Simulation summary

r2SCAN gives Dy2HfRu3 (P4/mmm) a ρ(300 K) for 8 nm × 8 nm wire from r2SCAN of 14.6 μΩ-cm.

Boltzmann equation in PET-MAD, on a structure that the potential relaxed and DFT didn't predicts that Sc$_2$TlCs$_5$B$_4$O$_{12}$ (P1) (temperature: 300) has a MLIP-BTE average phonon linewidth normalized by frequency at 300 K of 8.65 %.

r2SCAN predicts that Au$_3$Mg$_2$LaCaTe$_2$ (P4/nmm) has a crystal density of 7.63 g/cm3, a cohesive energy of the solid of 3.72 eV per atom and a D(E$_F$) of 0.244 per eV per atom.

r2SCAN gives In$_{11}$AuRb$_8$ (P6$_3$/m) a net magnetization of 0.00 μB/atom.

HSE06 predicts that Te4S (C2) has a calculated smallest valence-to-conduction band separation at the same k-point of 0.98 eV.

r²SCAN, for one domain at 0 K predicts that KNaNbOF5 (Pna21) has an absolute c-axis piezoelectric strain coefficient d$_{33}$ of 1.2 pC/N.

r²SCAN+U predicts that Ni$_{11}$Ge$_2$O$_{16}$ (P$\bar{1}$) has an elastic shear modulus of 92 GPa and a Young's modulus (Y) of 239 GPa.

r2SCAN gives a bismuth oxytelluride(112) slab (I4/mmm) a γ$_{surf}$ of 0.38 J/m^2.

r²SCAN, harmonic predicts that Na$_6$Ho$_8$O$_{18}$ (P2$_1$/c) has a minimum optical phonon frequency at q = 0 (r2SCAN, imaginary given as negative) of 35 cm-1, a frequency of the top phonon branch at Γ at the r2SCAN level, ignoring LO-TO splitting of 884 cm-1, a lowest wavenumber of the cell-doubling phonons calculated with r2SCAN (negative if imaginary) of 16 cm-1, a largest-magnitude imaginary frequency in the r2SCAN phonon spectrum (shown as negative, 0 if none) of 0 cm-1, a maximum phonon wavenumber at the r2SCAN level of 884 cm-1 and an average phonon frequency (r2SCAN) of 294 cm-1.

HSE06 predicts that Ga$_2$Ge$_2$S$_7$ (Cmc2$_1$) has a calculated band gap of 3.25 eV.

r²SCAN, for the best-conducting or the mean polarisation gives CdPtNiMgCa$_8$ (Imm2) (wavelength: 633, thickness: 10) an energy of the first plasmon for the polarisation of highest conductivity or averaged over polarisations of 9.81 eV.

r2SCAN gives Pt$_2$Zn$_2$PbO$_8$ (Pnnm) a bulk modulus of 167 GPa.

r²SCAN+U gives AlCo$_4$LiO$_8$ (F$\bar{4}$3m) a bulk modulus of 209 GPa.

PBEsol gives SnLi$_3$Te (P4/nmm) a net magnetization of 0.00 μB/atom.

HSE06 predicts that TiCu$_2$Se$_3$ (Pmmn) has a calculated band gap of 1.57 eV.

r²SCAN+U gives MoVO$_5$F (P$\bar{1}$) an atomic volume of 12.7 Å^3/atom.